First-principles data

Calculations on BiMgAuTe3 (P2_1/m, No. 11) with r2SCAN+rVV10 (remark: has imaginary modes; without LO-TO splitting) yield a highest phonon wavenumber at q = 0 (without LO–TO splitting) of 263 cm-1.

With r2SCAN meta-GGA, we obtain for Mg2Ta2O7 (P-1, No. 2) (at 300 K) a single-grain lattice thermal conductivity κl (a axis, 100 nm grain) of 3.0 W/(m K), a lattice thermal conductivity along the b axis within a single 100 nm grain of 3.3 W/(m K) and an intragrain lattice thermal conductivity along c for a grain size of 100 nm of 3.1 W/(m K).

Calculations on Sc2Se3 (R-3m, No. 166) (at 300 K) with r2SCAN+rVV10 yield a 50% quantile of the κL-weighted phonon frequency distribution for a 100 nm grain size of 71 cm-1 and a 90% quantile of the κL-weighted phonon frequency distribution for a 100 nm grain size of 119 cm-1.

Calculations on p-type carriers in Sr2PdO3 (Immm, No. 71) with HSE06 with spin–orbit coupling yield a thermoelectric power (TEP) at 900 K with doping of 1e+18 per cubic centimetre of 814 μV/K, a thermoelectric power (TEP) at 900 K with doping of 1e+19 per cubic centimetre of 616 μV/K, a thermoelectric power (TEP) at 900 K with doping of 1e+20 per cubic centimetre of 417 μV/K and a thermoelectric power (TEP) at 900 K with doping of 1e+21 per cubic centimetre of 219 μV/K.